Calculated properties

argutite (germanium dioxide), Ru incorporated on the Ge sublattice (RuGe), ground-state structure at each charge state q | HSE06 hybrid DFT (remark: the supercell may bias an open shell's anisotropy; not checked against measurements) | gradient of formation energy against tensile biaxial strain, (001) plane, charge +1, p-type limit (EF at VBM): -65 meV/% | dE^f/dε under [100] uniaxial tension, charge state +1, EF = EV: -18 meV/%
θ-alumina, vacant Al site next to an interstitial H atom (Va_Al–H_i), ground-state structure at each charge state q | r2SCAN meta-GGA (remark: the supercell may bias an open shell's anisotropy; not checked against measurements) | gradient of formation energy against tensile biaxial strain, (001) plane, charge -1, p-type limit (EF at VBM): 181 meV/% | dE^f/dε under [100] uniaxial tension, charge state -1, EF = EV: 16 meV/%
sinoite (disilicon dinitride oxide), B incorporated on the Si sublattice next to an interstitial H atom (B_Si–H_i), ground-state structure at each charge state q | HSE06 hybrid DFT (remark: the supercell may bias an open shell's anisotropy; not checked against measurements) | gradient of formation energy against tensile biaxial strain, (001) plane, charge +1, p-type limit (EF at VBM): 223 meV/% | dE^f/dε under [100] uniaxial tension, charge state +1, EF = EV: 90 meV/%
InGaZnO4 [P2/m], W on In's site next to a vacancy of Ga, with its cations ordered, in its lowest form at each charge | r2SCAN meta-GGA (remark: the supercell may bias an open shell's anisotropy; not checked against measurements) | gradient of formation energy against tensile biaxial strain, (001) plane, charge +2, p-type limit (EF at VBM): 55 meV/% | dE^f/dε under [100] uniaxial tension, charge state +2, EF = EV: 20 meV/%